formula, symmetry, method, result
K2HgUCl6, R3, r2SCAN+U, magnetization 0.062 T
Hg3PaTe2Cl6, P21/c, r2SCAN+rVV10, magnetization 0.032 T
CsFeO4, Pnma, r2SCAN+U, magnetization 0.10 T
Rb3Mg2PuCl9, P-3m1, r2SCAN+U, magnetization 0.16 T
VMoF6, R-3, r2SCAN+U, magnetization 0.55 T
Ca2NpVO6, P21/c, DFT-r2SCAN, magnetization 0.37 T
Zr2MnAu, P4/mmm, DFT-r2SCAN, magnetization 0.29 T; electron spin polarisation at εF 14 %
TaV3Ga2C2, P3m1, DFT-r2SCAN, magnetization 0.031 T; electron spin polarisation at εF -1 %